Calculated properties

When Li<sub>2</sub>BaTe<sub>2</sub> [P-3m1, #164] is calculated with an independent-particle absorption spectrum (r²SCAN+rVV10, shifted to HSE06's gap), the maximum theoretical power conversion efficiency (PCE) of a solar absorber layer 30 nm thick is 0.93 %, the calculated optical absorption edge minus bandgap is 0.48 eV, the Δn at 589 nm is 0.024 and the n at 589 nm is 2.42.

When InAlTe<sub>3</sub> [Cc, #9] is calculated with an independent-particle absorption spectrum (r²SCAN+rVV10, shifted to HSE06's gap), the maximum theoretical power conversion efficiency (PCE) of a solar absorber layer 30 nm thick is 9.8 %, the calculated optical absorption edge minus bandgap is 0.33 eV, the Δn at 589 nm is 0.722 and the n at 589 nm is 3.63.

We ran an independent-particle absorption spectrum (r²SCAN+rVV10, shifted to HSE06's gap) on HgIn<sub>4</sub>P<sub>4</sub>S [Cm, #8] and found that its maximum theoretical power conversion efficiency (PCE) of a solar absorber layer 30 nm thick is 9.3 %, its calculated optical absorption edge minus bandgap is 0.06 eV, its Δn at 589 nm is 0.168 and its n at 589 nm is 3.33.

When MnIn<sub>2</sub>F<sub>6</sub> [P-1, #2] is calculated with an independent-particle absorption spectrum (r²SCAN+rVV10, shifted to HSE06's gap), the maximum theoretical power conversion efficiency (PCE) of a solar absorber layer 30 nm thick is 0.022 %, the calculated optical absorption edge minus bandgap is 0.27 eV, the Δn at 589 nm is 0.178 and the n at 589 nm is 1.76.

We ran an independent-particle absorption spectrum (r²SCAN+rVV10, shifted to HSE06's gap) on In3AlP4 [P-43m] and found that its maximum theoretical power conversion efficiency (PCE) of a solar absorber layer 30 nm thick is 5.7 %, its calculated optical absorption edge minus bandgap is 0.03 eV, its Δn at 589 nm is 0.000 and its n at 589 nm is 3.37.

We ran an independent-particle absorption spectrum (r²SCAN+rVV10, shifted to HSE06's gap) on NiMnIn<sub>2</sub>O<sub>6</sub> [P2<sub>1</sub>/c, #14] and found that its maximum theoretical power conversion efficiency (PCE) of a solar absorber layer 30 nm thick is 1.53 %, its calculated optical absorption edge minus bandgap is 0.12 eV, its Δn at 589 nm is 0.045 and its n at 589 nm is 2.54.

When zinc-blende cadmium(II) sulfide is calculated with an independent-particle absorption spectrum (r²SCAN, shifted to G0W0's gap), the maximum theoretical power conversion efficiency (PCE) of a solar absorber layer 30 nm thick is 4.05 %, the calculated optical absorption edge minus bandgap is 0.01 eV, the Δn at 589 nm is 0.000 and the n at 589 nm is 2.42. When it is measured, the refractive index is 2.5 (hawleyite, at 589 nm). When CdS (P63mc) is measured, the size of the birefringence is 0.017 (single crystal, at 1400 nm).

When DySb<sub>3</sub>S<sub>6</sub> [P2<sub>1</sub>/m, #11] is calculated with an independent-particle absorption spectrum (r²SCAN+rVV10, shifted to HSE06's gap) (remark: 4f levels left out), the maximum theoretical power conversion efficiency (PCE) of a solar absorber layer 30 nm thick is 5.5 %, the calculated optical absorption edge minus bandgap is 0.48 eV, the Δn at 589 nm is 0.411 and the n at 589 nm is 3.47.

We ran an independent-particle absorption spectrum (r²SCAN+U+rVV10) on Rb<sub>3</sub>Mo<sub>2</sub>Br<sub>9</sub> [P6<sub>3</sub>/mmc, #194] and found that its maximum theoretical power conversion efficiency (PCE) of a solar absorber layer 30 nm thick is 0.4 %.